Relaxed structures from a DFT study of these cases:
- tricarbonyl(1,3-cyclohexadiene)ruthenium adsorbed on a full inhibitor layer of acetylacetone (enol) (bound by Hacac → C5H7O2* + ½ H2; 2.7 per nm²) on bare Cu(111)
- the reaction Ru(chd)(CO)3 → Ru(CO)3* + chd* (Ru(chd)(CO)3 = tricarbonyl(1,3-cyclohexadiene)ruthenium) at a full inhibitor layer of acetylacetone (enol) (bound by Hacac → C5H7O2* + ½ H2; 2.7 per nm²) on bare Cu(111)
- the reaction Ru(chd)(CO)3 → Ru(chd)(CO)2* + CO* (Ru(chd)(CO)3 = tricarbonyl(1,3-cyclohexadiene)ruthenium) at a full inhibitor layer of acetylacetone (enol) (bound by Hacac → C5H7O2* + ½ H2; 2.7 per nm²) on bare Cu(111)
- the reaction [C5H7O2]* + Ru(chd)(CO)3 → [C5H7O2]Ru(chd)(CO)2* + CO (Ru(chd)(CO)3 = tricarbonyl(1,3-cyclohexadiene)ruthenium) at a full inhibitor layer of acetylacetone (enol) (bound by Hacac → C5H7O2* + ½ H2; 2.7 per nm²) on bare Cu(111)
- tricarbonyl(1,3-cyclohexadiene)ruthenium adsorbed on a full inhibitor layer of acetylacetone (enol) (bound by Hacac → C5H7O2* + ½ H2; 2.7 per nm²), less one molecule per cell, on bare Cu(111)
- the reaction Ru(chd)(CO)3 → Ru(chd)(CO)2* + CO* (Ru(chd)(CO)3 = tricarbonyl(1,3-cyclohexadiene)ruthenium) at a full inhibitor layer of acetylacetone (enol) (bound by Hacac → C5H7O2* + ½ H2; 2.7 per nm²), less one molecule per cell, on bare Cu(111)
- the reaction Ru(chd)(CO)3 → Ru(CO)3* + chd* (Ru(chd)(CO)3 = tricarbonyl(1,3-cyclohexadiene)ruthenium) at a full inhibitor layer of acetylacetone (enol) (bound by Hacac → C5H7O2* + ½ H2; 2.7 per nm²), less one molecule per cell, on bare Cu(111)
- the reaction [C5H7O2]* + Ru(chd)(CO)3 → [C5H7O2]Ru(chd)(CO)2* + CO (Ru(chd)(CO)3 = tricarbonyl(1,3-cyclohexadiene)ruthenium) at a full inhibitor layer of acetylacetone (enol) (bound by Hacac → C5H7O2* + ½ H2; 2.7 per nm²), less one molecule per cell, on bare Cu(111)

They can include metastable forms and reference structures, such as a clean host or a free molecule. Learned potentials proposed many of the starting structures, and made any amorphous part.

A slab (C29Cu108H36O11Ru), relaxed in r2SCAN+rVV10 with the first 54 atoms held:
185
Lattice="13.0813 0 0 -6.5407 11.3288 0 0 0 30" pbc="T T F"
Cu 2.907 0 6
Cu 7.267 0 6
Cu 11.628 0 6
Cu 0.727 1.259 6
Cu 5.087 1.259 6
Cu 9.448 1.259 6
Cu -1.454 2.518 6
Cu 2.907 2.518 6
Cu 7.267 2.518 6
Cu 0.727 3.776 6
Cu 5.087 3.776 6
Cu 9.448 3.776 6
Cu -1.454 5.035 6
Cu 2.907 5.035 6
Cu 7.267 5.035 6
Cu -3.634 6.294 6
Cu 0.727 6.294 6
Cu 5.087 6.294 6
Cu -1.454 7.553 6
Cu 2.907 7.553 6
Cu 7.267 7.553 6
Cu -3.634 8.811 6
Cu 0.727 8.811 6
Cu 5.087 8.811 6
Cu -5.814 10.07 6
Cu -1.453 10.07 6
Cu 2.907 10.07 6
Cu 1.454 0 8.056
Cu 5.814 0 8.056
Cu 10.174 0 8.056
Cu -0.727 1.259 8.056
Cu 3.634 1.259 8.056
Cu 7.994 1.259 8.056
Cu 1.454 2.518 8.056
Cu 5.814 2.518 8.056
Cu 10.174 2.518 8.056
Cu -0.727 3.776 8.056
Cu 3.634 3.776 8.056
Cu 7.994 3.776 8.056
Cu -2.907 5.035 8.056
Cu 1.454 5.035 8.056
Cu 5.814 5.035 8.056
Cu -0.727 6.294 8.056
Cu 3.634 6.294 8.056
Cu 7.994 6.294 8.056
Cu -2.907 7.553 8.056
Cu 1.454 7.553 8.056
Cu 5.814 7.553 8.056
Cu -5.087 8.811 8.056
Cu -0.727 8.811 8.056
Cu 3.634 8.811 8.056
Cu -2.907 10.07 8.056
Cu 1.454 10.07 8.056
Cu 5.814 10.07 8.056
Cu 2.179 1.232 10.061
Cu 6.538 1.231 10.114
Cu 10.896 1.237 10.08
Cu 0.01 2.519 10.085
Cu 4.369 2.526 10.08
Cu 8.725 2.509 10.099
Cu 2.174 3.768 10.072
Cu 6.516 3.774 10.127
Cu 10.889 3.777 10.103
Cu 4.352 5.011 10.088
Cu 8.709 5.018 10.087
Cu 2.154 6.303 10.074
Cu 6.523 6.266 10.101
Cu -0.023 7.532 10.122
Cu 4.344 7.533 10.125
Cu 8.72 7.537 10.096
Cu -2.186 8.78 10.113
Cu 2.174 8.797 10.106
Cu 6.533 8.81 10.108
Cu -4.389 10.056 10.11
Cu 0.009 10.069 10.105
Cu 4.353 10.057 10.11
Cu -2.202 11.327 10.078
Cu 2.162 11.315 10.11
Cu 6.532 11.29 10.138
Cu -0.008 5.015 10.158
Cu -2.172 6.274 10.154
Cu 2.887 5.072 12.049
Cu 2.935 0.03 12.107
Cu 11.66 0.017 12.14
Cu 0.723 1.258 12.085
Cu 5.074 1.277 12.113
Cu 9.43 1.285 12.1
Cu -1.408 2.506 12.064
Cu 2.89 2.454 12.055
Cu 7.257 2.504 12.086
Cu 9.459 3.714 12.13
Cu 9.429 6.299 12.11
Cu 7.235 7.508 12.074
Cu 5.071 8.749 12.148
Cu -3.659 8.763 12.109
Cu 0.677 8.87 12.089
Cu 2.896 10.035 12.106
Cu -1.46 10.095 12.054
Cu 0.814 3.737 12.227
Cu -1.446 5.003 12.203
Cu 7.217 5.031 12.161
Cu 0.702 6.225 12.162
Cu 5.058 6.246 12.165
Cu 2.928 7.54 12.164
Cu -1.466 7.566 12.245
Cu 7.251 0.028 12.262
Cu 5.082 3.756 12.271
Cu 7.21 10.035 12.26
O 10.227 0.032 13.649
O 8.761 4.959 13.638
O 1.315 7.647 13.596
O -4.165 10.188 13.639
O -1.531 4.325 14.081
O 6.348 9.285 14.131
Ru 3.283 3.776 14.163
O -1.59 7.586 14.253
O 0.846 11.113 14.261
C 5.078 3.304 14.524
H 11.856 1.897 14.65
C 10.244 0.546 14.848
C 2.14 2.519 14.92
C 8.813 5.196 14.914
C 1.371 7.925 14.869
H 3.002 9.25 14.889
C -4.058 10.236 14.927
H 3.839 0.521 15.048
H 7.57 6.878 14.967
H 3.45 7.558 15.01
H -1.942 10.276 15.045
O 6.052 2.963 15.081
H 12.337 0.304 15.167
H 6.711 5.37 15.236
C 11.563 1.062 15.301
C -1.886 4.507 15.282
C 6.758 9.3 15.332
C 7.815 0.177 15.378
C -1.09 7.746 15.395
C 2.723 8.298 15.355
C -2.798 10.832 15.442
O 1.49 1.753 15.504
C 7.631 5.908 15.475
C 2.911 4.931 15.587
C 9.133 0.613 15.666
C 9.903 4.882 15.708
C 0.282 7.911 15.713
C -5.059 9.761 15.757
H -0.209 3.482 16.121
H 5.44 7.826 16.135
H -0.129 5.225 16.232
H -3.068 7.764 16.238
H 6.018 0.839 16.297
H 11.552 1.405 16.334
C -0.808 4.37 16.32
H 2.772 8.393 16.438
C 5.802 8.824 16.388
H 4.934 9.488 16.409
C 6.838 0.156 16.521
O 2.646 5.533 16.542
H 7.703 6.063 16.55
H -2.758 10.86 16.529
C -2.034 7.797 16.574
H -0.118 10.477 16.599
H 9.3 1.012 16.658
H 9.777 5.064 16.767
H 0.501 8.083 16.76
H -4.876 9.793 16.823
H 7.758 3.51 17.177
H -1.843 6.952 17.239
H -1.862 8.704 17.158
H -1.203 4.334 17.336
H 6.26 8.801 17.376
H 7.293 0.439 17.468
H 5.594 2.668 17.778
H 4.381 4.763 18.222
C 7.573 3.392 18.256
H 8.045 2.446 18.534
C 6.066 3.325 18.511
C 5.43 4.683 18.483
C 6.126 5.767 18.85
H 5.649 6.74 18.882
C 8.216 4.533 18.991
C 7.523 5.651 19.248
H 9.263 4.457 19.266
H 5.871 2.878 19.499
H 7.999 6.492 19.742

A slab (C20Cu108H28O8), relaxed in r2SCAN+rVV10 with the first 54 atoms held:
164
Lattice="13.0813 0 0 -6.5407 11.3288 0 0 0 25" pbc="T T F"
Cu 2.907 0 6
Cu 7.267 0 6
Cu 11.628 0 6
Cu 0.727 1.259 6
Cu 5.087 1.259 6
Cu 9.448 1.259 6
Cu -1.454 2.518 6
Cu 2.907 2.518 6
Cu 7.267 2.518 6
Cu 0.727 3.776 6
Cu 5.087 3.776 6
Cu 9.448 3.776 6
Cu -1.454 5.035 6
Cu 2.907 5.035 6
Cu 7.267 5.035 6
Cu -3.634 6.294 6
Cu 0.727 6.294 6
Cu 5.087 6.294 6
Cu -1.454 7.553 6
Cu 2.907 7.553 6
Cu 7.267 7.553 6
Cu -3.634 8.811 6
Cu 0.727 8.811 6
Cu 5.087 8.811 6
Cu -5.814 10.07 6
Cu -1.453 10.07 6
Cu 2.907 10.07 6
Cu 1.454 0 8.056
Cu 5.814 0 8.056
Cu 10.174 0 8.056
Cu -0.727 1.259 8.056
Cu 3.634 1.259 8.056
Cu 7.994 1.259 8.056
Cu 1.454 2.518 8.056
Cu 5.814 2.518 8.056
Cu 10.174 2.518 8.056
Cu -0.727 3.776 8.056
Cu 3.634 3.776 8.056
Cu 7.994 3.776 8.056
Cu -2.907 5.035 8.056
Cu 1.454 5.035 8.056
Cu 5.814 5.035 8.056
Cu -0.727 6.294 8.056
Cu 3.634 6.294 8.056
Cu 7.994 6.294 8.056
Cu -2.907 7.553 8.056
Cu 1.454 7.553 8.056
Cu 5.814 7.553 8.056
Cu -5.087 8.811 8.056
Cu -0.727 8.811 8.056
Cu 3.634 8.811 8.056
Cu -2.907 10.07 8.056
Cu 1.454 10.07 8.056
Cu 5.814 10.07 8.056
Cu 2.175 1.242 10.109
Cu 6.536 1.23 10.088
Cu 10.904 1.232 10.092
Cu -0.009 2.505 10.073
Cu 4.351 2.511 10.082
Cu 8.709 2.519 10.078
Cu 2.166 3.76 10.075
Cu 6.532 3.778 10.1
Cu 10.893 3.779 10.113
Cu -0.019 5.025 10.13
Cu 4.349 5.013 10.074
Cu 8.709 5.026 10.103
Cu -2.181 6.277 10.14
Cu 2.167 6.281 10.093
Cu 6.551 6.28 10.118
Cu -0.006 7.537 10.112
Cu 4.343 7.525 10.09
Cu 8.717 7.545 10.136
Cu -2.194 8.797 10.1
Cu 2.179 8.804 10.144
Cu 6.545 8.801 10.085
Cu 0.003 10.047 10.098
Cu -4.368 10.065 10.113
Cu 4.34 10.065 10.129
Cu -2.205 11.327 10.085
Cu 2.177 11.304 10.107
Cu 6.525 11.303 10.128
Cu 0.717 1.271 12.126
Cu 5.078 1.284 12.118
Cu 9.441 1.301 12.066
Cu 2.904 2.515 12.139
Cu 7.237 2.494 12.094
Cu 11.638 2.493 12.105
Cu 0.746 3.723 12.123
Cu 5.069 3.747 12.141
Cu 9.44 3.733 12.122
Cu 2.919 4.965 12.102
Cu 0.724 6.208 12.13
Cu 5.07 6.218 12.114
Cu 9.436 6.284 12.14
Cu -1.492 7.545 12.141
Cu 2.977 7.495 12.143
Cu 7.22 7.479 12.147
Cu 5.065 8.741 12.056
Cu -3.644 8.797 12.142
Cu 0.671 8.819 12.129
Cu -1.462 10.126 12.057
Cu 7.233 10.087 12.138
Cu 7.234 0.032 12.15
Cu 11.639 0.016 12.197
Cu 2.901 0.054 12.17
Cu -1.449 4.98 12.217
Cu 7.222 4.983 12.195
Cu 2.936 10.087 12.214
O 1.553 7.5 13.607
O 8.715 4.982 13.817
O 7.168 8.708 13.779
O 1.583 10.423 13.841
O -3.658 10.259 13.868
O -1.093 8.219 13.978
O 4.374 10.614 14.003
O -1.532 5.249 14.18
H 7.176 3.026 14.737
H 6.328 0.733 14.911
C 8.829 4.328 14.926
C 1.584 7.54 14.903
H 12.118 1.491 14.95
C 1.637 11.043 14.964
C 4.111 11.316 15.035
H 3.441 6.542 15.138
H 3.531 8.295 15.131
C 7.29 8.729 15.051
C -4.072 10.497 15.053
H 2.603 1.263 15.229
C -1.767 4.536 15.197
H 6.121 6.955 15.169
C -0.861 7.862 15.167
H 0.12 3.593 15.401
C 7.557 3.755 15.466
H 6.796 4.537 15.535
H -2.883 7.341 15.55
C 2.944 7.447 15.503
C 6.854 0.042 15.582
C 9.361 0.136 15.571
H 4.104 0.434 15.591
C 10.032 4.102 15.593
H -0.29 10.462 15.633
C 3.023 0.381 15.731
C 11.798 0.717 15.66
C 0.44 7.644 15.675
C -5 9.677 15.706
H 12.648 0.041 15.783
C 6.484 7.738 15.836
C -0.571 4.166 16.03
C -2.036 7.757 16.097
H -0.041 5.08 16.309
H 5.618 8.236 16.282
H 7.686 3.269 16.432
H -2.327 8.757 16.431
H 9.268 0.7 16.49
H 9.973 3.521 16.505
H 6.945 0.491 16.57
H 11.538 1.187 16.607
H 7.071 7.303 16.648
H 2.928 7.458 16.592
H 0.55 7.543 16.747
H 2.771 0.423 16.79
H -5.114 9.782 16.778
H -0.821 3.59 16.919
H -1.818 7.147 16.973

A slab (C20Cu108H28O8), relaxed in r2SCAN+rVV10 with the first 54 atoms held:
164
Lattice="13.0813 0 0 -6.5407 11.3288 0 0 0 25" pbc="T T F"
Cu 2.907 0 6
Cu 7.267 0 6
Cu 11.628 0 6
Cu 0.727 1.259 6
Cu 5.087 1.259 6
Cu 9.448 1.259 6
Cu -1.454 2.518 6
Cu 2.907 2.518 6
Cu 7.267 2.518 6
Cu 0.727 3.776 6
Cu 5.087 3.776 6
Cu 9.448 3.776 6
Cu -1.454 5.035 6
Cu 2.907 5.035 6
Cu 7.267 5.035 6
Cu -3.634 6.294 6
Cu 0.727 6.294 6
Cu 5.087 6.294 6
Cu -1.454 7.553 6
Cu 2.907 7.553 6
Cu 7.267 7.553 6
Cu -3.634 8.811 6
Cu 0.727 8.811 6
Cu 5.087 8.811 6
Cu -5.814 10.07 6
Cu -1.453 10.07 6
Cu 2.907 10.07 6
Cu 1.454 0 8.056
Cu 5.814 0 8.056
Cu 10.174 0 8.056
Cu -0.727 1.259 8.056
Cu 3.634 1.259 8.056
Cu 7.994 1.259 8.056
Cu 1.454 2.518 8.056
Cu 5.814 2.518 8.056
Cu 10.174 2.518 8.056
Cu -0.727 3.776 8.056
Cu 3.634 3.776 8.056
Cu 7.994 3.776 8.056
Cu -2.907 5.035 8.056
Cu 1.454 5.035 8.056
Cu 5.814 5.035 8.056
Cu -0.727 6.294 8.056
Cu 3.634 6.294 8.056
Cu 7.994 6.294 8.056
Cu -2.907 7.553 8.056
Cu 1.454 7.553 8.056
Cu 5.814 7.553 8.056
Cu -5.087 8.811 8.056
Cu -0.727 8.811 8.056
Cu 3.634 8.811 8.056
Cu -2.907 10.07 8.056
Cu 1.454 10.07 8.056
Cu 5.814 10.07 8.056
Cu 6.531 1.24 10.067
Cu 10.893 1.233 10.092
Cu -0.003 2.495 10.092
Cu 4.341 2.502 10.102
Cu 8.716 2.508 10.087
Cu -2.188 3.789 10.11
Cu 2.17 3.755 10.084
Cu 6.548 3.77 10.091
Cu -0.02 5.027 10.141
Cu 4.36 5.016 10.071
Cu 8.713 5.026 10.098
Cu -2.176 6.28 10.136
Cu 2.171 6.293 10.118
Cu 6.549 6.282 10.119
Cu 0.002 7.542 10.091
Cu 4.331 7.529 10.105
Cu 8.712 7.542 10.113
Cu -2.186 8.794 10.108
Cu 2.183 8.781 10.124
Cu 6.535 8.798 10.079
Cu -4.364 10.067 10.109
Cu 0.007 10.051 10.082
Cu 4.359 10.072 10.101
Cu -2.207 11.324 10.098
Cu 2.171 11.313 10.078
Cu 6.531 11.323 10.136
Cu 2.162 1.243 10.16
Cu 7.266 0.001 12.129
Cu 9.412 1.23 12.127
Cu 5.121 1.254 12.118
Cu 7.245 2.466 12.097
Cu 11.57 2.497 12.063
Cu 9.424 3.7 12.119
Cu 0.705 3.778 12.104
Cu 5.1 3.759 12.119
Cu 2.938 5.016 12.073
Cu 0.758 6.241 12.137
Cu -3.621 6.288 12.114
Cu 5.08 6.254 12.11
Cu 7.204 7.507 12.14
Cu -1.458 7.559 12.136
Cu -3.57 8.789 12.134
Cu 5.043 8.791 12.078
Cu 0.752 8.865 12.125
Cu 7.234 10.045 12.086
Cu -1.425 10.092 12.077
Cu 2.892 10.076 12.13
Cu 0.686 1.229 12.176
Cu 2.994 2.53 12.161
Cu 7.223 4.995 12.17
Cu -3.604 11.297 12.195
Cu 5.012 11.289 12.204
Cu -1.479 4.982 12.258
Cu 2.917 7.547 12.255
O 0.02 7.579 13.639
O 7.985 8.799 13.642
O 1.565 2.519 13.674
O 8.64 4.961 13.718
O 12.732 0.526 13.898
O 2.833 7.185 14.248
O -3.574 11.216 14.198
O -1.572 5.16 14.284
H 7.124 2.98 14.771
H -1.567 9.325 14.846
C 1.382 2.65 14.94
C 8.64 4.447 14.91
H 5.988 7.771 14.936
C -0.017 7.894 14.895
C 7.813 8.849 14.931
C -0.425 0.942 15.096
H -2.125 7.684 15.112
H 2.047 4.648 15.151
H 6.522 4.574 15.168
H 7.406 6.805 15.292
H 3.297 3.446 15.38
C 7.338 3.874 15.373
C -2.009 4.837 15.414
C 2.396 7.423 15.401
C -1.337 8.394 15.382
C -3.824 10.856 15.37
H 10.61 0.649 15.523
C 6.937 7.774 15.485
C 0.423 1.926 15.643
C 2.25 3.671 15.605
C 9.755 4.409 15.727
C 1.074 7.803 15.742
C -4.677 9.787 15.755
H 5.076 10.573 15.831
C 11.575 0.331 15.933
H 3.917 1.152 16.074
H -0.03 5.005 16.225
H 4.081 6.485 16.317
H 7.351 3.601 16.427
C 3.413 0.279 16.482
C 3.395 7.306 16.528
H -1.351 8.583 16.455
C -1.056 4.954 16.581
H 6.752 7.885 16.553
H 3.99 8.224 16.568
H 0.31 2.146 16.697
H 2.099 3.724 16.683
H 9.6 4.046 16.735
H 0.894 8.036 16.783
H -4.851 9.673 16.818
H -2.382 10.957 16.948
H 11.636 0.616 16.982
H -1.275 5.878 17.125
H 2.707 0.579 17.258
H -1.179 4.125 17.28
H 2.921 7.161 17.498

A slab (C29Cu108H36O11Ru), relaxed in r2SCAN+rVV10 with the first 54 atoms held:
185
Lattice="13.0813 0 0 -6.5407 11.3288 0 0 0 30" pbc="T T F"
Cu 2.907 0 6
Cu 7.267 0 6
Cu 11.628 0 6
Cu 0.727 1.259 6
Cu 5.087 1.259 6
Cu 9.448 1.259 6
Cu -1.454 2.518 6
Cu 2.907 2.518 6
Cu 7.267 2.518 6
Cu 0.727 3.776 6
Cu 5.087 3.776 6
Cu 9.448 3.776 6
Cu -1.454 5.035 6
Cu 2.907 5.035 6
Cu 7.267 5.035 6
Cu -3.634 6.294 6
Cu 0.727 6.294 6
Cu 5.087 6.294 6
Cu -1.454 7.553 6
Cu 2.907 7.553 6
Cu 7.267 7.553 6
Cu -3.634 8.811 6
Cu 0.727 8.811 6
Cu 5.087 8.811 6
Cu -5.814 10.07 6
Cu -1.453 10.07 6
Cu 2.907 10.07 6
Cu 1.454 0 8.056
Cu 5.814 0 8.056
Cu 10.174 0 8.056
Cu -0.727 1.259 8.056
Cu 3.634 1.259 8.056
Cu 7.994 1.259 8.056
Cu 1.454 2.518 8.056
Cu 5.814 2.518 8.056
Cu 10.174 2.518 8.056
Cu -0.727 3.776 8.056
Cu 3.634 3.776 8.056
Cu 7.994 3.776 8.056
Cu -2.907 5.035 8.056
Cu 1.454 5.035 8.056
Cu 5.814 5.035 8.056
Cu -0.727 6.294 8.056
Cu 3.634 6.294 8.056
Cu 7.994 6.294 8.056
Cu -2.907 7.553 8.056
Cu 1.454 7.553 8.056
Cu 5.814 7.553 8.056
Cu -5.087 8.811 8.056
Cu -0.727 8.811 8.056
Cu 3.634 8.811 8.056
Cu -2.907 10.07 8.056
Cu 1.454 10.07 8.056
Cu 5.814 10.07 8.056
Cu 4.34 2.504 10.035
Cu 4.331 0.007 10.116
Cu 6.519 1.25 10.073
Cu 10.879 1.227 10.11
Cu 0.009 2.492 10.099
Cu 8.732 2.495 10.109
Cu 2.179 3.754 10.11
Cu 6.544 3.764 10.117
Cu 10.892 3.775 10.079
Cu 4.352 5.015 10.078
Cu 8.706 5.02 10.112
Cu -2.186 6.281 10.108
Cu 2.148 6.284 10.104
Cu 6.562 6.276 10.129
Cu 0.002 7.541 10.111
Cu 4.34 7.528 10.07
Cu 8.717 7.543 10.119
Cu -2.192 8.793 10.108
Cu 2.182 8.799 10.095
Cu 6.544 8.801 10.08
Cu -4.364 10.069 10.116
Cu -0.011 10.065 10.058
Cu 4.343 10.068 10.109
Cu 2.171 11.318 10.109
Cu 6.536 11.325 10.139
Cu 2.168 1.241 10.19
Cu -0.009 5.029 10.159
Cu 11.602 2.496 12.04
Cu 7.214 0.001 12.113
Cu 5.101 1.273 12.131
Cu 7.28 2.469 12.106
Cu 9.42 3.721 12.112
Cu 0.711 3.785 12.137
Cu 5.087 3.79 12.109
Cu -1.46 4.975 12.145
Cu 2.937 5.029 12.098
Cu 5.085 6.279 12.082
Cu 9.423 6.299 12.116
Cu 2.918 7.535 12.117
Cu -1.479 7.596 12.125
Cu -3.579 8.806 12.144
Cu 5.071 8.759 12.052
Cu 0.73 8.87 12.087
Cu 7.243 10.047 12.105
Cu -1.436 10.083 12.08
Cu 0.683 1.208 12.236
Cu 9.435 1.241 12.233
Cu 2.944 2.523 12.186
Cu 7.261 5.005 12.229
Cu 0.749 6.291 12.212
Cu 7.23 7.511 12.162
Cu 2.888 10.028 12.18
Cu 5.055 11.285 12.164
Cu -3.615 11.293 12.251
C 4.508 2.572 13.518
O 10.129 4.981 13.729
O -5.037 8.817 13.669
O 1.241 2.559 13.763
O -0.527 6.95 13.78
O 12.756 0.199 14.01
O 2.183 6.396 13.959
O 7.179 4.784 14.215
C 3.169 9.759 14.222
O -3.372 11.196 14.288
C 9.832 1.305 14.413
Ru 2.005 11.267 14.367
H 5.655 0.097 14.669
O 4.488 2.599 14.695
O 3.867 8.925 14.667
O 10.551 2.111 14.863
H 6.907 2.27 14.875
H 6.157 7.638 14.874
H -0.85 4.581 14.96
C 10.116 4.839 15.013
C -0.399 7.31 14.999
C 7.888 8.882 14.957
C 1.199 2.514 15.05
H -1.779 8.906 15.05
C -0.222 0.471 15.248
H 2.631 4.081 15.165
C 2.004 6.685 15.183
C 6.549 0.196 15.274
C 7.614 4.776 15.396
H -2.492 7.359 15.422
C -3.668 10.823 15.449
C 7.242 1.419 15.457
H 4.051 6.23 15.542
C 6.997 7.847 15.543
H 7.596 6.939 15.621
C -1.604 7.971 15.596
C -1.647 4.642 15.702
C 0.78 7.124 15.723
H 0.316 9.403 15.699
C 0.537 1.533 15.769
C 1.869 3.624 15.79
C 8.967 4.839 15.798
C -4.549 9.77 15.791
C 0.665 10.407 15.848
H 5.539 9.925 15.914
H 1.126 4.389 16.039
C 3.18 6.544 16.113
C 5.554 10.964 16.227
H 4.514 11.299 16.228
H 3.866 1.188 16.32
H -1.663 3.718 16.28
H 5.883 3.867 16.256
H -1.436 5.46 16.391
C 6.564 4.689 16.48
H 5.968 5.602 16.462
H 6.641 8.108 16.539
C 1.913 10.684 16.493
C 3.532 0.197 16.612
H 3.396 7.494 16.605
H 8.523 2.582 16.706
H 2.314 3.27 16.721
H -1.502 8.185 16.659
H 0.573 1.621 16.847
C 7.841 1.74 16.809
H 0.771 7.391 16.773
H -4.752 9.649 16.848
H 2.505 9.815 16.771
H 9.144 4.769 16.865
H 2.965 5.807 16.89
H -2.129 10.95 16.92
H 5.955 11.056 17.236
C 8.566 0.538 17.415
H 2.86 0.253 17.469
H 7.031 2.073 17.469
H 6.989 4.564 17.474
H 9.618 0.776 17.596
H 8.142 0.276 18.394

A slab (C29Cu108H36O11Ru), relaxed in r2SCAN+rVV10 with the first 54 atoms held:
185
Lattice="13.0813 0 0 -6.5407 11.3288 0 0 0 30" pbc="T T F"
Cu 2.907 0 6
Cu 7.267 0 6
Cu 11.628 0 6
Cu 0.727 1.259 6
Cu 5.087 1.259 6
Cu 9.448 1.259 6
Cu -1.454 2.518 6
Cu 2.907 2.518 6
Cu 7.267 2.518 6
Cu 0.727 3.776 6
Cu 5.087 3.776 6
Cu 9.448 3.776 6
Cu -1.454 5.035 6
Cu 2.907 5.035 6
Cu 7.267 5.035 6
Cu -3.634 6.294 6
Cu 0.727 6.294 6
Cu 5.087 6.294 6
Cu -1.454 7.553 6
Cu 2.907 7.553 6
Cu 7.267 7.553 6
Cu -3.634 8.811 6
Cu 0.727 8.811 6
Cu 5.087 8.811 6
Cu -5.814 10.07 6
Cu -1.453 10.07 6
Cu 2.907 10.07 6
Cu 1.454 0 8.056
Cu 5.814 0 8.056
Cu 10.174 0 8.056
Cu -0.727 1.259 8.056
Cu 3.634 1.259 8.056
Cu 7.994 1.259 8.056
Cu 1.454 2.518 8.056
Cu 5.814 2.518 8.056
Cu 10.174 2.518 8.056
Cu -0.727 3.776 8.056
Cu 3.634 3.776 8.056
Cu 7.994 3.776 8.056
Cu -2.907 5.035 8.056
Cu 1.454 5.035 8.056
Cu 5.814 5.035 8.056
Cu -0.727 6.294 8.056
Cu 3.634 6.294 8.056
Cu 7.994 6.294 8.056
Cu -2.907 7.553 8.056
Cu 1.454 7.553 8.056
Cu 5.814 7.553 8.056
Cu -5.087 8.811 8.056
Cu -0.727 8.811 8.056
Cu 3.634 8.811 8.056
Cu -2.907 10.07 8.056
Cu 1.454 10.07 8.056
Cu 5.814 10.07 8.056
Cu 13.068 0.001 10.129
Cu 6.538 1.245 10.055
Cu 10.875 1.243 10.091
Cu 0.018 2.484 10.096
Cu 4.351 2.516 10.101
Cu 8.717 2.498 10.081
Cu 2.179 3.748 10.068
Cu 6.557 3.753 10.09
Cu 10.897 3.774 10.062
Cu 0.002 5.025 10.105
Cu 4.367 5.017 10.062
Cu 8.709 5.062 10.148
Cu -2.215 6.285 10.147
Cu 2.171 6.299 10.1
Cu 6.539 6.29 10.095
Cu -0.001 7.543 10.094
Cu 4.334 7.515 10.117
Cu -2.201 8.787 10.101
Cu 6.531 8.797 10.069
Cu -0.003 10.046 10.063
Cu -4.365 10.059 10.117
Cu 4.328 10.069 10.117
Cu -2.217 11.32 10.092
Cu 2.181 11.317 10.123
Cu 2.158 1.222 10.186
Cu 8.722 7.527 10.168
Cu 2.188 8.803 10.166
Cu 11.621 2.508 12.029
Cu 2.925 5.009 12.042
Cu 5.101 1.25 12.066
Cu 3.003 2.516 12.132
Cu 0.741 3.765 12.095
Cu 5.109 3.751 12.148
Cu 9.421 3.77 12.058
Cu -1.402 4.959 12.08
Cu 0.766 6.246 12.121
Cu 5.086 6.27 12.146
Cu 7.209 7.514 12.136
Cu -1.487 7.581 12.107
Cu 5.026 8.794 12.071
Cu 0.733 8.861 12.141
Cu -1.457 10.084 12.057
Cu 7.207 10.075 12.062
Cu 0.66 11.309 12.072
Cu 5.036 11.295 12.136
Cu 9.467 1.304 12.181
Cu 7.28 2.455 12.153
Cu 7.252 4.989 12.19
Cu 2.914 7.533 12.249
Cu -3.586 8.79 12.157
Cu 0.669 1.212 12.281
Cu 2.865 10.087 12.338
Cu -3.609 11.291 12.268
Cu 9.389 6.257 12.505
C 5.739 5.022 13.547
O -0.046 7.534 13.597
O 7.928 8.917 13.574
O 1.728 2.498 13.676
O -2.073 5.465 13.807
O -0.277 0.645 14.147
O 2.591 6.747 14.174
Ru 8.338 0.424 14.334
C 9.703 1.723 14.288
H 6.237 2.53 14.327
O -3.342 11.086 14.329
C 2.889 10.195 14.486
O 8.62 6.34 14.603
H 5.529 8.73 14.592
O 5.708 5.009 14.728
H 5.476 0.226 14.756
O 10.417 2.519 14.763
C 7.592 9.03 14.828
H -0.559 3.543 14.871
H 0.279 5.085 14.86
C -0.09 7.797 14.87
H -2.219 7.884 14.946
H -1.41 9.434 14.896
C 1.878 2.481 14.961
C -1.838 5.185 15.036
H 6.428 7.271 14.985
C 6.793 1.951 15.061
H 3.953 2.859 15.126
H 2.968 4.3 15.056
O 3.477 9.429 15.147
C 6.341 8.333 15.213
C 6.345 0.622 15.269
C -0.537 4.531 15.332
C -1.356 8.431 15.335
C -0.023 0.926 15.352
C 2.225 7 15.353
C 3.013 3.294 15.484
C -3.728 10.702 15.464
H 8.012 3.565 15.716
C 9.025 5.974 15.737
C 0.962 7.533 15.722
C -4.763 9.773 15.734
C 1.031 1.768 15.786
C -2.779 5.44 16.019
H 4.129 6.335 16.075
H 5.158 10.764 16.072
C 0.651 11.148 16.076
C 7.425 2.76 16.162
H 0.471 10.093 16.231
H 6.076 8.475 16.26
C 12.16 0.358 16.414
H -0.349 4.423 16.399
H -1.422 8.495 16.42
C 8.375 0.474 16.541
H 3.883 0.947 16.471
C 3.188 6.707 16.474
H 11.362 1.082 16.604
H 3.031 3.348 16.572
H 7.075 5.848 16.623
H 6.628 3.251 16.735
C -3.032 11.277 16.677
H 0.806 7.731 16.776
H -5.08 9.703 16.767
H 1.174 1.87 16.854
C 8.084 6.138 16.911
H -2.173 10.648 16.927
H -2.541 5.174 17.04
H 3.367 7.619 17.049
H 2.584 11.165 17.003
C 8.301 1.887 17.068
H 9.307 2.309 17.142
H 2.76 5.968 17.158
H 8.062 7.193 17.199
H 12.696 0.195 17.349
H -3.692 11.295 17.544
H 8.407 5.552 17.771
H 7.9 1.862 18.089
